DFT results

With rev-vdW-DF2, we obtain for the reaction cyclo[C(C(C)(CH))CHCHC(CH2)CHCH]* → cyclo[C(C(C)2)CHCHC(CH2)CHCH]* + H* on Ru(0001) a TS C···H distance (bond cleavage) of 1.58 Å, a magnitude of the imaginary frequency at the transition state in the rigid-slab approximation of 794 cm-1, a transition-state net Bader charge of the adsorbate of -1.37 e and a ZPE correction to the forward barrier of -0.13 eV.